Relaxed structures from a DFT study of interstitial O near the interface of orthorhombic Hf0.5Zr0.5O2(100) on amorphous Al2O3

They can include metastable forms and reference structures, such as a clean host or a free molecule. Learned potentials proposed many of the starting structures, and made any amorphous part.

A periodic cell (Al54Hf25O182Zr25), relaxed in r2SCAN:
286
Lattice="11.3069 0 0 0.0483 11.343 0 0 0 24.4208" pbc="T T T"
O 7.13 3.97 0.039
O 6.213 1.607 0.072
O 8.637 6.123 0.146
O 3.659 8.196 0.125
O 7.562 8.695 0.111
O 4.525 10.789 0.114
O 1.408 3.422 0.152
O 4.716 4.489 0.2
O 10.103 10.1 0.401
O 8.979 2.178 0.465
O 11.147 6.459 0.518
O 1.837 11.014 0.543
Zr 6.443 11.116 0.947
Zr 4.163 6.391 1.049
Zr 1.922 1.67 1.146
Zr 8.881 4.263 1.137
Zr 11.11 8.325 1.258
Hf 5.553 3.052 1.445
Hf 1.09 5.077 1.41
Hf 7.562 7.218 1.502
Hf 3.266 9.743 1.467
Hf 9.883 0.628 1.551
O 3.801 1.828 1.8
O 8.184 10.951 1.974
O 10.667 4.03 2.054
O 1.564 8.612 2.081
O 5.943 6.164 2.214
O 9.443 7.924 2.424
O 0.421 1.139 2.501
O 2.805 5.644 2.524
O 5.1 10.218 2.481
O 7.318 3.415 2.552
O 6.077 1.22 2.687
O 3.876 7.999 2.73
O 1.642 3.396 2.774
O 8.381 5.671 2.781
O 10.581 10.272 2.861
O 0.376 6.416 3.091
O 7.096 8.538 3.102
O 2.655 10.941 3.132
O 9.393 1.77 3.209
O 4.88 3.939 3.208
Zr 4.359 0.646 3.721
Zr 8.806 9.665 3.714
Zr 11.153 2.894 3.781
Zr 2.123 7.433 3.789
Zr 6.595 5.131 3.859
Hf 7.558 1.846 4.07
Hf 3.077 4.085 4.109
Hf 9.883 6.371 4.073
Hf 5.329 8.659 4.086
Hf 0.81 10.896 4.097
O 3.168 2.019 4.62
O 0.936 8.857 4.647
O 7.705 11.118 4.621
O 9.998 4.336 4.652
O 5.433 6.61 4.688
O 0.138 1.275 5.129
O 2.406 5.82 5.127
O 9.208 8.093 5.091
O 4.679 10.392 5.127
O 6.93 3.53 5.183
O 5.794 1.306 5.361
O 1.304 3.548 5.399
O 8.088 5.831 5.37
O 3.548 8.127 5.375
O 10.349 10.369 5.424
O 8.831 2.016 5.825
O 4.336 4.283 5.84
O 11.12 6.559 5.809
O 6.617 8.848 5.802
O 2.074 11.076 5.839
Zr 1.941 1.782 6.407
Zr 8.736 4.081 6.412
Zr 4.215 6.361 6.406
Zr 10.993 8.629 6.4
Zr 6.493 10.903 6.39
Hf 9.968 0.608 6.72
Hf 5.484 2.868 6.745
Hf 0.954 5.135 6.722
Hf 7.752 7.415 6.709
Hf 3.249 9.692 6.741
O 6.072 6.239 7.242
O 3.777 1.697 7.29
O 10.574 3.965 7.296
O 1.524 8.572 7.291
O 8.303 10.811 7.302
O 0.441 1.098 7.736
O 2.721 5.646 7.713
O 7.249 3.399 7.766
O 9.508 7.939 7.76
O 5.037 10.188 7.802
O 6.134 1.142 8.032
O 8.444 5.655 7.978
O 3.885 7.943 7.99
O 10.632 10.19 8.022
O 1.603 3.375 8.051
O 0.358 6.271 8.446
O 9.382 1.751 8.486
O 4.88 3.956 8.496
O 7.141 8.492 8.451
O 2.668 10.79 8.5
Zr 6.607 5.152 9.014
Zr 2.101 7.372 9.005
Zr 4.374 0.568 9.052
Zr 11.098 2.846 9.052
Zr 8.823 9.707 9.077
Hf 9.863 6.385 9.344
Hf 0.804 10.799 9.296
Hf 7.586 1.84 9.419
Hf 3.082 3.987 9.371
Hf 5.356 8.571 9.399
O 5.331 6.521 9.813
O 3.161 1.947 9.928
O 0.891 8.784 9.909
O 10.054 4.351 10.005
O 7.673 11.159 9.961
O 2.409 5.71 10.245
O 0.161 1.171 10.303
O 6.994 3.572 10.361
O 9.266 8.101 10.405
O 8.037 5.876 10.522
O 4.697 10.319 10.51
O 10.272 10.425 10.622
O 5.707 1.338 10.721
O 1.281 3.457 10.726
O 3.474 8.053 10.651
O 6.738 8.885 10.995
O 8.861 2.003 11.175
O 4.329 4.21 11.242
O 11.089 6.584 11.17
O 2.048 10.882 11.182
Zr 1.847 1.529 11.534
Zr 8.61 4.144 11.643
Zr 4.053 6.263 11.63
Zr 11.017 8.739 11.649
Zr 6.478 10.852 11.703
Hf 0.757 5.034 11.884
Hf 7.833 7.413 11.941
Hf 3.321 9.523 12.116
Hf 9.987 0.592 12.176
Hf 5.302 2.719 12.237
O 5.866 6.82 12.32
O 3.408 1.904 12.748
O 10.445 4.096 12.696
O 8.411 10.667 12.678
O 2.309 5.863 12.759
O 1.428 8.478 12.824
O 0.365 1.619 12.935
O 7.07 3.388 12.997
O 8.275 5.683 13.054
O 9.61 8.037 13.087
O 11.065 10.331 13.118
O 6.107 0.915 13.22
O 5.11 9.825 13.187
O 3.764 7.679 13.377
O 7.3 8.304 13.778
O 9.415 1.939 13.931
Al 5.561 7.794 13.868
O 2.757 10.408 13.899
Al 10.963 2.943 13.991
O 1.377 3.785 14.029
Al 2.075 7.129 14.056
Al 8.638 9.496 14.057
Al 2.859 2.737 14.237
O 4.374 3.674 14.176
Al 1.097 9.846 14.256
Al 7.903 2.689 14.369
O 0.258 6.335 14.493
Al 7.58 5.633 14.661
O 5.853 6.042 14.742
Al 10.081 7.288 14.708
Al 6.386 0.334 14.845
Al 4.141 10.001 14.979
Al 4.438 5.093 15.167
O 7.774 10.577 15.232
O 1.603 8.35 15.339
O 9.962 8.993 15.328
O 8.075 4.103 15.428
Al 0.948 4.946 15.434
O 2.762 5.803 15.362
O 2.317 1.753 15.473
O 6.962 1.815 15.519
O 5.113 8.507 15.459
O 10.787 3.867 15.635
O 8.719 6.593 15.601
O 0.64 10.755 15.754
O 5.056 11.314 15.807
Al 1.655 0.627 16.548
O 3.146 10.056 16.51
Al 9.356 3.997 16.686
Al 10.911 9.646 16.731
O 4.447 4.806 16.92
Al 8.159 10.292 16.928
Al 5.937 8.149 16.974
Al 2.26 8.65 16.968
Al 7.33 1.991 17.204
O 7.649 8.648 17.218
O 9.083 2.319 17.308
O 1.239 5.223 17.253
Al 2.99 5.68 17.419
O 6.526 6.46 17.396
Al 8.359 6.913 17.453
O 10.059 7.681 17.451
O 9.775 10.782 17.485
Al 4.343 11.037 17.506
O 7.293 0.296 17.748
O 0.483 1.262 17.771
O 3.183 7.394 17.769
O 2.829 0.656 17.923
Al 5.907 4.843 17.917
O 8.994 5.201 17.936
O 5.227 9.441 17.912
O 6.471 3.225 17.953
O 0.838 9.131 17.952
Al 10.112 1.122 18.185
O 10.65 7.072 18.618
Al 0.571 5.752 18.789
O 5.095 0.277 19.046
Al 1.664 1.081 19.199
O 3.138 5.314 19.255
Al 6.947 0.127 19.477
Al 0.292 8.386 19.522
Al 5.037 9.298 19.627
O 1.696 2.845 19.736
O 5.875 4.986 19.679
O 8.02 6.883 19.677
O 1.418 6.992 19.693
O 10.23 2.081 19.75
O 10.916 4.701 19.785
Al 3.21 7.258 19.827
Al 9.106 5.215 19.883
O 5.071 7.535 19.861
O 3.278 9.226 19.919
O 8.798 0.18 20.026
O 0.592 11.172 20.058
Al 3.088 3.867 20.234
O 9.971 8.935 20.184
O 6.86 1.669 20.338
O 4.498 2.85 20.314
O 8.185 3.759 20.268
Al 6.38 6.499 20.333
O 6.495 10.021 20.349
Al 0.102 3.155 20.421
Al 6.328 3.415 20.44
Al 4.485 1.102 20.464
O 2.802 0.593 20.569
Al 8.636 2.02 20.612
Al 10.276 10.64 20.694
Al 2.134 10.289 20.834
Al 8.964 7.744 21.102
O 0.958 8.954 21.122
O 9.392 6.049 21.517
O 3.179 7.15 21.847
O 2.544 4.3 21.92
O 5.077 0.317 21.972
O 7.816 8.742 22.04
O 0.248 2.737 22.127
O 6.498 6.279 22.068
Al 6.402 10.31 22.107
O 6.279 3.543 22.258
O 8.769 2.086 22.381
O 10.332 10.59 22.443
O 0.522 6.368 22.459
Al 0.317 8.119 22.506
O 2.868 10.125 22.48
Al 2.186 5.912 22.643
O 5.372 8.918 22.564
Al 3.675 8.57 22.823
Al 1.827 2.988 22.915
O 9.913 7.995 22.959
Al 3.721 0.18 23.128
Al 6.657 7.791 23.112
Al 10.081 6.017 23.283
O 2.785 1.626 23.403
Al 7.321 2.502 23.384
Al 10.207 2.476 23.418
Al 6.086 4.997 23.389
Al 8.895 9.597 23.429
O 7.487 10.895 23.401
O 10.053 4.236 23.755
O 0.86 8.964 23.902
Al 0.283 10.701 23.857
O 11.17 1.121 24.252
O 5.942 6.696 24.317
O 2.442 5.845 24.378

A periodic cell (Al54Hf25O182Zr25, charge -1, net moment 1 μB), relaxed in r2SCAN:
286
Lattice="11.3069 0 0 0.0483 11.343 0 0 0 24.4208" pbc="T T T"
O 6.216 1.56 0.096
O 1.392 3.411 0.149
O 7.104 3.945 0.074
O 3.658 8.17 0.108
O 7.477 8.727 0.148
O 4.486 10.744 0.068
O 4.692 4.466 0.222
O 8.587 6.118 0.151
O 8.943 2.178 0.426
O 10.114 10.14 0.393
O 11.129 6.345 0.531
O 1.831 11.018 0.515
Zr 6.422 11.063 0.956
Zr 1.918 1.666 1.141
Zr 8.874 4.268 1.138
Zr 4.156 6.378 1.061
Zr 11.061 8.263 1.097
Hf 1.104 5.041 1.441
Hf 9.876 0.639 1.54
Hf 5.557 3.022 1.463
Hf 7.542 7.221 1.518
Hf 3.227 9.718 1.45
O 3.796 1.806 1.787
O 8.172 10.963 1.946
O 10.664 3.97 2.024
O 1.507 8.554 1.996
O 5.935 6.169 2.232
O 9.469 7.934 2.39
O 0.423 1.143 2.482
O 2.827 5.622 2.532
O 5.079 10.203 2.454
O 7.324 3.408 2.562
O 6.065 1.206 2.709
O 3.847 8.002 2.724
O 1.649 3.383 2.783
O 8.384 5.677 2.783
O 10.545 10.338 2.88
O 0.39 6.33 3.115
O 7.098 8.548 3.102
O 2.639 10.916 3.114
O 9.391 1.776 3.201
O 4.889 3.926 3.211
Zr 4.348 0.633 3.729
Zr 8.813 9.669 3.717
Zr 11.151 2.89 3.786
Zr 2.095 7.429 3.774
Zr 6.6 5.127 3.873
Hf 7.563 1.845 4.083
Hf 3.088 4.089 4.123
Hf 9.894 6.376 4.076
Hf 5.322 8.654 4.087
Hf 0.798 10.901 4.098
O 3.18 2.016 4.618
O 10.006 4.34 4.641
O 0.927 8.859 4.611
O 7.722 11.122 4.619
O 5.443 6.619 4.682
O 0.147 1.284 5.127
O 2.417 5.832 5.116
O 9.218 8.103 5.077
O 4.691 10.394 5.117
O 6.94 3.532 5.185
O 5.806 1.303 5.379
O 1.324 3.552 5.411
O 8.104 5.837 5.367
O 3.554 8.138 5.37
O 10.374 10.375 5.449
O 8.852 2.024 5.822
O 4.356 4.294 5.83
O 11.131 6.57 5.804
O 6.624 8.857 5.793
O 2.09 11.084 5.831
Zr 1.952 1.789 6.423
Zr 8.756 4.089 6.42
Zr 4.228 6.38 6.412
Zr 11.013 8.637 6.416
Zr 6.512 10.908 6.406
Hf 9.989 0.623 6.742
Hf 0.973 5.152 6.726
Hf 7.768 7.429 6.708
Hf 3.266 9.706 6.748
Hf 5.497 2.88 6.757
O 6.094 6.254 7.228
O 3.785 1.719 7.302
O 10.592 3.986 7.293
O 1.55 8.585 7.266
O 8.322 10.835 7.307
O 0.465 1.117 7.744
O 2.738 5.668 7.686
O 9.529 7.955 7.743
O 7.269 3.41 7.753
O 5.054 10.214 7.805
O 8.463 5.675 7.973
O 3.917 7.966 7.994
O 10.657 10.213 8.048
O 6.144 1.161 8.051
O 1.615 3.404 8.079
O 0.388 6.294 8.441
O 7.169 8.523 8.435
O 9.409 1.773 8.49
O 4.896 3.986 8.485
O 2.688 10.809 8.506
Zr 6.642 5.165 9.013
Zr 2.133 7.399 9.018
Zr 4.386 0.596 9.078
Zr 11.119 2.884 9.084
Zr 8.855 9.714 9.097
Hf 0.831 10.828 9.333
Hf 7.617 1.85 9.429
Hf 3.104 4.018 9.392
Hf 9.899 6.379 9.352
Hf 5.4 8.595 9.413
O 5.402 6.556 9.8
O 0.936 8.82 9.897
O 3.178 1.98 9.955
O 10.027 4.348 9.986
O 7.706 11.171 9.97
O 2.522 5.771 10.203
O 0.192 1.217 10.316
O 7.041 3.592 10.33
O 9.317 8.103 10.37
O 8.068 5.897 10.535
O 4.753 10.347 10.521
O 5.737 1.365 10.736
O 3.555 8.089 10.655
O 10.299 10.445 10.657
O 1.296 3.546 10.807
O 6.808 8.902 11.004
O 8.866 1.987 11.192
O 4.4 4.222 11.211
O 11.129 6.587 11.157
O 2.111 10.95 11.206
Zr 1.841 1.605 11.569
Zr 4.133 6.274 11.613
Zr 8.603 4.158 11.662
Zr 11.041 8.74 11.675
Zr 6.53 10.867 11.724
Hf 7.912 7.421 11.966
Hf 0.735 5.104 12.084
Hf 3.391 9.556 12.109
Hf 9.974 0.603 12.236
Hf 5.29 2.722 12.259
O 5.914 6.844 12.325
O 10.409 4.052 12.694
O 2.467 5.836 12.723
O 1.54 8.541 12.716
O 3.395 1.984 12.795
O 8.419 10.681 12.755
O 0.367 1.619 12.988
O 7.074 3.357 12.968
O 9.623 8.146 13.041
O 8.291 5.686 13.08
O 11.109 10.349 13.136
O 6.057 0.898 13.24
O 5.214 9.783 13.207
O 3.806 7.732 13.434
Al 5.621 7.778 13.881
O 7.372 8.198 13.857
O 2.862 10.425 13.92
O 9.403 1.94 13.969
Al 10.957 2.965 14.018
O 1.351 3.84 14.026
Al 2.103 7.122 13.97
O 0.338 6.287 14.063
Al 8.699 9.401 14.092
Al 2.873 2.896 14.247
O 4.388 3.806 14.181
Al 1.188 9.915 14.176
Al 7.88 2.707 14.373
Al 7.671 5.777 14.729
Al 6.364 0.264 14.85
O 5.9 6.071 14.78
Al 4.188 9.875 15.008
Al 4.415 5.216 15.205
Al 10.473 7.212 15.16
O 1.454 8.387 15.202
O 7.759 10.489 15.264
O 8.036 4.141 15.412
O 2.723 5.902 15.357
O 10.036 9.002 15.433
O 6.966 1.76 15.496
O 5.267 8.48 15.497
O 2.453 1.971 15.572
O 10.763 3.874 15.618
Al 0.925 5.067 15.553
O 0.775 10.956 15.648
O 8.862 6.622 15.758
O 5.034 11.234 15.842
Al 1.66 0.861 16.532
O 0.082 6.452 16.502
O 3.201 9.759 16.539
Al 9.321 3.976 16.637
Al 10.974 9.984 16.575
Al 2.058 8.517 16.874
O 4.454 4.904 16.972
Al 6.135 8.12 16.979
Al 8.193 10.286 16.952
Al 7.304 1.948 17.181
O 9.046 2.314 17.287
O 1.413 4.709 17.397
O 6.639 6.434 17.406
O 7.85 8.621 17.367
O 9.784 10.923 17.427
Al 4.299 10.872 17.503
Al 2.944 5.479 17.662
Al 8.509 6.862 17.657
O 7.258 0.259 17.756
O 0.473 1.346 17.78
O 2.898 7.28 17.845
O 0.624 9.121 17.795
O 2.771 0.513 17.885
O 6.437 3.189 17.894
Al 5.967 4.83 17.889
O 5.324 9.338 17.936
O 8.989 5.072 17.973
Al 10.096 1.209 18.211
Al 0.138 5.817 18.215
O 10.158 7.105 18.616
O 5.041 0.143 19.078
Al 1.646 1.062 19.197
O 1.291 6.978 19.255
Al 11.286 8.332 19.313
Al 6.934 0.105 19.484
O 3.217 5.371 19.465
Al 5.043 9.273 19.642
O 10.932 4.798 19.682
O 5.853 4.907 19.658
O 7.859 6.82 19.679
O 10.232 2.163 19.751
O 1.727 2.817 19.781
Al 9.144 5.22 19.915
Al 3.147 7.242 19.876
O 5.008 7.505 19.892
O 3.245 9.177 19.86
O 8.814 0.245 19.97
O 0.547 11.142 20.016
O 9.803 9.028 20.147
O 6.85 1.665 20.307
O 8.175 3.794 20.341
Al 3.083 3.858 20.314
O 4.471 2.8 20.352
Al 0.124 3.27 20.356
Al 6.257 6.413 20.36
O 6.534 9.989 20.392
O 2.756 0.516 20.531
Al 4.425 1.049 20.451
Al 6.301 3.384 20.492
Al 8.632 2.056 20.604
Al 2.054 10.194 20.746
Al 10.238 10.674 20.678
Al 8.801 7.758 20.886
O 0.844 8.794 20.92
O 9.39 6.195 21.509
O 3.064 7.162 21.818
O 5.018 0.29 21.964
O 2.527 4.302 21.978
O 0.212 2.807 22.083
O 6.407 6.218 22.085
O 7.869 8.622 22.1
Al 6.334 10.323 22.133
O 6.271 3.488 22.301
O 8.76 2.04 22.367
O 0.475 6.389 22.446
Al 0.239 8.149 22.449
O 2.816 10.078 22.394
O 10.36 10.513 22.412
O 5.35 8.874 22.53
Al 2.124 5.91 22.675
Al 3.637 8.553 22.814
Al 1.778 2.974 22.908
Al 3.639 0.136 23.105
Al 6.635 7.75 23.12
Al 10.044 6.049 23.308
O 9.977 7.999 23.328
O 2.735 1.602 23.361
Al 7.357 2.459 23.443
Al 10.19 2.493 23.38
Al 6.054 4.949 23.42
O 7.483 10.866 23.363
Al 8.873 9.553 23.464
O 9.975 4.246 23.706
O 0.928 8.993 23.797
Al 0.288 10.709 23.838
O 11.157 1.136 24.208
O 5.935 6.67 24.336
O 2.422 5.849 24.395

A periodic cell (Al54Hf25O182Zr25, charge -1, net moment 1 μB), relaxed in r2SCAN:
286
Lattice="11.3069 0 0 0.0483 11.343 0 0 0 24.4208" pbc="T T T"
O 6.214 1.567 0.096
O 1.378 3.417 0.135
O 7.102 3.95 0.066
O 3.646 8.176 0.102
O 7.476 8.725 0.149
O 4.481 10.765 0.081
O 4.69 4.468 0.223
O 8.59 6.119 0.153
O 10.102 10.136 0.395
O 8.957 2.182 0.452
O 11.126 6.364 0.539
O 1.824 11.018 0.52
Zr 6.424 11.062 0.945
Zr 4.146 6.381 1.049
Zr 1.911 1.672 1.127
Zr 8.872 4.264 1.137
Zr 11.063 8.277 1.113
Hf 1.098 5.044 1.428
Hf 3.227 9.719 1.445
Hf 9.873 0.636 1.542
Hf 5.549 3.023 1.46
Hf 7.541 7.216 1.514
O 3.788 1.81 1.787
O 10.661 3.98 2.034
O 1.506 8.556 2.013
O 8.168 10.96 1.957
O 5.931 6.167 2.231
O 9.462 7.927 2.398
O 0.421 1.139 2.481
O 2.82 5.621 2.527
O 5.08 10.194 2.455
O 7.318 3.403 2.562
O 6.06 1.203 2.708
O 3.845 7.996 2.723
O 1.647 3.381 2.775
O 8.381 5.671 2.787
O 10.551 10.319 2.878
O 0.389 6.327 3.125
O 7.098 8.539 3.109
O 2.64 10.906 3.121
O 9.391 1.767 3.211
O 4.885 3.923 3.215
Zr 4.346 0.624 3.723
Zr 8.813 9.659 3.714
Zr 11.152 2.884 3.78
Zr 2.096 7.421 3.774
Zr 6.598 5.12 3.867
Hf 7.558 1.836 4.078
Hf 3.083 4.081 4.118
Hf 9.892 6.365 4.076
Hf 5.319 8.645 4.083
Hf 0.8 10.89 4.096
O 3.175 2.008 4.617
O 10.001 4.329 4.647
O 0.928 8.848 4.625
O 7.721 11.111 4.624
O 5.438 6.607 4.688
O 0.146 1.272 5.125
O 2.416 5.821 5.125
O 9.218 8.092 5.085
O 4.69 10.383 5.118
O 6.938 3.523 5.188
O 5.804 1.293 5.377
O 1.319 3.543 5.407
O 8.099 5.826 5.373
O 3.551 8.125 5.373
O 10.371 10.363 5.449
O 8.845 2.011 5.829
O 4.349 4.28 5.838
O 11.126 6.556 5.816
O 6.621 8.842 5.8
O 2.088 11.071 5.835
Zr 1.952 1.776 6.416
Zr 8.754 4.077 6.418
Zr 4.227 6.365 6.412
Zr 11.01 8.624 6.415
Zr 6.512 10.895 6.4
Hf 9.983 0.607 6.737
Hf 0.972 5.137 6.729
Hf 7.769 7.416 6.71
Hf 3.265 9.691 6.747
Hf 5.497 2.866 6.754
O 6.092 6.24 7.237
O 3.787 1.699 7.297
O 10.592 3.967 7.294
O 1.544 8.572 7.282
O 8.32 10.812 7.313
O 0.46 1.099 7.739
O 2.739 5.65 7.706
O 7.268 3.398 7.764
O 9.529 7.939 7.76
O 5.055 10.195 7.804
O 6.149 1.145 8.047
O 8.465 5.661 7.98
O 3.913 7.949 7.997
O 10.652 10.194 8.05
O 1.617 3.383 8.07
O 7.17 8.501 8.445
O 9.407 1.756 8.491
O 4.899 3.967 8.49
O 0.385 6.275 8.452
O 2.688 10.791 8.508
Zr 6.64 5.152 9.017
Zr 2.129 7.381 9.023
Zr 4.39 0.576 9.069
Zr 11.118 2.857 9.071
Zr 8.851 9.697 9.103
Hf 0.83 10.798 9.326
Hf 7.614 1.84 9.43
Hf 3.104 4.003 9.384
Hf 9.895 6.373 9.359
Hf 5.397 8.575 9.412
O 5.383 6.532 9.807
O 3.183 1.962 9.943
O 0.93 8.792 9.916
O 10.043 4.34 9.989
O 7.717 11.164 9.974
O 2.474 5.737 10.235
O 0.198 1.187 10.309
O 7.027 3.576 10.352
O 9.321 8.094 10.407
O 8.067 5.887 10.539
O 4.753 10.324 10.517
O 5.741 1.34 10.727
O 3.541 8.064 10.656
O 10.307 10.425 10.662
O 1.3 3.501 10.775
O 6.815 8.888 10.998
O 8.882 1.987 11.187
O 4.386 4.215 11.214
O 11.125 6.572 11.186
O 2.109 10.915 11.199
Zr 1.859 1.56 11.557
Zr 4.129 6.266 11.627
Zr 8.623 4.153 11.66
Zr 11.046 8.728 11.701
Zr 6.533 10.848 11.723
Hf 0.783 5.062 11.998
Hf 7.92 7.417 11.982
Hf 3.393 9.533 12.115
Hf 9.991 0.589 12.217
Hf 5.326 2.722 12.232
O 5.92 6.845 12.323
O 10.443 4.074 12.686
O 2.43 5.854 12.741
O 8.443 10.656 12.741
O 3.426 1.953 12.763
O 1.528 8.518 12.762
O 0.377 1.616 12.966
O 7.096 3.362 12.97
O 8.301 5.683 13.078
O 9.671 8.096 13.132
O 11.12 10.343 13.147
O 6.105 0.898 13.233
O 5.208 9.784 13.188
O 3.815 7.711 13.414
O 7.373 8.231 13.842
Al 5.619 7.799 13.878
O 2.864 10.435 13.905
O 9.418 1.949 13.956
Al 10.963 2.96 13.996
O 1.38 3.81 13.999
Al 2.124 7.124 14.022
O 4.422 3.78 14.136
Al 8.717 9.418 14.107
Al 2.913 2.858 14.214
Al 1.199 9.903 14.206
O 0.365 6.277 14.273
Al 7.901 2.716 14.376
Al 7.666 5.767 14.717
O 5.908 6.083 14.768
Al 6.407 0.291 14.854
Al 4.193 9.938 15.018
Al 4.464 5.169 15.187
Al 10.404 7.257 15.157
O 2.771 5.846 15.348
O 1.551 8.398 15.256
O 7.797 10.518 15.269
O 8.054 4.152 15.406
O 6.987 1.786 15.509
O 2.467 1.961 15.546
Al 0.993 4.962 15.479
O 5.24 8.513 15.484
O 10.044 9.035 15.472
O 10.779 3.896 15.611
O 8.822 6.635 15.749
O 0.773 10.961 15.653
O 5.071 11.282 15.832
Al 1.7 0.844 16.526
O 3.2 9.901 16.534
Al 9.329 4.016 16.645
Al 11.018 9.976 16.628
O 11.252 6.663 16.682
O 4.482 4.829 16.933
Al 2.174 8.568 16.935
Al 6.064 8.143 16.993
Al 8.215 10.289 16.964
Al 7.327 1.959 17.198
O 9.072 2.34 17.259
O 1.405 4.847 17.304
O 6.582 6.459 17.415
O 7.8 8.634 17.35
Al 2.999 5.58 17.539
O 9.81 10.921 17.467
Al 4.329 10.956 17.512
Al 8.441 6.88 17.639
O 0.501 1.379 17.747
O 3.11 7.333 17.749
O 7.301 0.274 17.773
O 0.713 9.169 17.842
O 2.803 0.597 17.902
O 6.458 3.186 17.934
Al 5.964 4.826 17.897
O 5.311 9.403 17.938
O 8.893 5.095 17.974
Al 10.135 1.237 18.16
Al 0.245 5.859 18.336
O 10.153 7.204 18.431
O 5.062 0.234 19.054
Al 1.65 1.091 19.195
Al 0.066 8.328 19.346
O 3.192 5.367 19.363
O 1.204 6.967 19.379
Al 6.915 0.095 19.495
O 10.858 4.759 19.627
Al 4.998 9.247 19.633
O 10.195 2.111 19.74
O 5.865 4.923 19.663
O 7.882 6.83 19.677
Al 3.05 7.242 19.744
O 1.688 2.847 19.758
O 3.209 9.207 19.826
Al 9.076 5.17 19.904
O 4.973 7.502 19.881
O 0.536 11.185 20.008
O 8.754 0.172 20.08
O 9.839 8.946 20.163
O 6.821 1.65 20.34
O 4.453 2.833 20.342
Al 0.075 3.249 20.344
O 8.158 3.74 20.344
Al 3.06 3.889 20.264
Al 6.242 6.442 20.349
O 6.462 9.985 20.386
O 2.758 0.552 20.538
Al 4.434 1.083 20.452
Al 6.289 3.381 20.479
Al 8.606 1.992 20.627
Al 10.245 10.634 20.678
Al 2.056 10.235 20.752
Al 8.806 7.73 20.946
O 0.846 8.894 20.972
O 9.373 6.138 21.502
O 3.044 7.177 21.802
O 2.508 4.314 21.944
O 5.013 0.313 21.972
O 0.192 2.804 22.073
O 6.413 6.239 22.077
O 7.843 8.643 22.091
Al 6.315 10.329 22.126
O 6.252 3.503 22.293
O 8.745 2.044 22.39
Al 0.248 8.155 22.448
O 2.82 10.096 22.401
O 10.338 10.519 22.422
O 0.46 6.393 22.455
O 5.334 8.887 22.548
Al 2.118 5.924 22.648
Al 3.617 8.551 22.796
Al 1.769 2.987 22.886
Al 3.638 0.151 23.108
Al 6.618 7.765 23.121
Al 10.049 6.045 23.302
O 9.955 7.996 23.27
O 2.722 1.614 23.363
Al 7.324 2.473 23.423
Al 10.183 2.492 23.389
Al 6.05 4.961 23.412
O 7.463 10.865 23.37
Al 8.868 9.563 23.45
O 9.983 4.246 23.72
O 0.909 8.99 23.817
Al 0.277 10.708 23.834
O 11.154 1.132 24.208
O 5.928 6.67 24.332
O 2.418 5.846 24.378
